| Compound | Space group | System | experiment | Theory | Result |
|---|---|---|---|---|---|
| Fe2 Ni3 Pt2 | C2/m | - | - | v2-sregTM | mean density of states in a window of roughly ±0.4 eV centred on EF 0.992 states/eV per atom; DOS spin polarization near EF -63.01 %; highest spin magnetic moment among all atomic sites 2.818 μB |
| Ag2 Hg1 S4 Sn1 | Pmn2_1 | Cl substituting for S (site 2 of 3), 1 in 16 | - | DFT (r2SCAN) | lattice parameter along the a axis 8.153 Å; cell length b 7.270 Å; lattice constant c 6.848 Å; average bond length at the dopant site (4 nearest neighbors) 2.974 Å; atomic volume change ΔΩ/Ω0 2.528 % |
| Al1 Fe5 | C2/m | Ni substituting for Fe (next to 8 Fe), 1 in 20 | - | DFT (r2SCAN) | mean density of states in a window of roughly ±0.4 eV centred on EF 0.613 states/eV per atom; DOS spin polarization near EF -44.11 %; net spin magnetic moment per cell 49.9 μB; highest spin magnetic moment among all atomic sites 2.839 μB |
| O8 W2 Zr1 | Pmn2_1 | Hf substituting for Zr, 1 in 4 | undoped O8 W2 Zr1 (P213): band gap = 4.0 eV (powder) | DFT (r2SCAN) | theoretical largest Eg near the Fermi energy 3.969 eV; theoretical HOMO-LUMO energy gap ΔEHL 3.969 eV |
| Ge1 Sn1 Te3 | P-31m | ultrathin sheet, 2 layers | - | DFT (LDA) | work function 4.96 eV |
| B1 Ga1 Sb2 | R3m | Sn substituting for Ga, 14.3% Sn | - | DFT (PBEsol) | mean density of states in a window of roughly ±0.4 eV centred on EF 0.240 states/eV per atom |
| Ge2 Sn1 | Imma | - | - | optB88-vdW | mean density of states in a window of roughly ±0.2 eV centred on EF 0.081 states/eV per atom |
| (110)-oriented Mg5 O6 Zn1 surface | P-4m2 | 7.9 Å film | - | DFT (r2SCAN) | ionisation energy 5.17 eV |